Computed values

Compound & System & Functional & Remark & Result \\
\hline
(1̄11)-oriented monoclinic HfO₂ after surface hydroxylation (2.3 × 10¹⁴ terminal and 2.3 × 10¹⁴ bridging OH groups/cm²) & surface Hf atom (bonded to 6 O, and to Cl of the adsorbate; 1.6 Å below the adsorbate-free surface's top heavy atom) beside intact adsorbed SiMe3Cl, coverage 0.76 per nm² & PBEsol ΔSCF on r2SCAN+rVV10 geometries & its lab check passed, but had no case like this; at best metastable, as a reacted form is lower; less sure for a transition metal in a compound & core-level Hf 4f7/2 binding-energy shift (relative to the substrate's own line) 0.27 eV \\
hydroxylated α-cristobalite SiO₂(101) (single silanols, 4.9 OH/nm²) & Hf atom (in C6H18HfN3; bonded to 3 N, and to 2 O of the surface) of the adsorbed product of the step O-Hf(NEtMe)3* + NH3 → O-Hf(NH2)(NEtMe)2* + HNEtMe (earlier: Hf(NEtMe)4 binds at O-H and loses NEtMe as HNEtMe), coverage 0.61 per nm² & HSE06 ΔSCF on r2SCAN+rVV10 geometries & not checked against measurements; the product may have lower forms; less sure for a transition metal in a compound & core-level Hf 4f7/2 binding-energy shift (relative to Hf bonded to 4 N in gaseous Hf(NEtMe)4) 0.92 eV \\
Si(100)-(2×1), with one F on each dimer atom & Hf atom (bonded to 4 Cl, and to F of the surface) of intact adsorbed HfCl4, coverage 0.85 per nm² & HSE06 ΔSCF on r2SCAN+rVV10 geometries & not checked against measurements; at best metastable, as a reacted form is lower; less sure, as electrons probably drifted into a level that the hole pulls down; less sure for a transition metal in a compound & core-level Hf 4f7/2 binding-energy shift (relative to Hf bonded to 4 Cl in gaseous HfCl4) -0.89 eV \\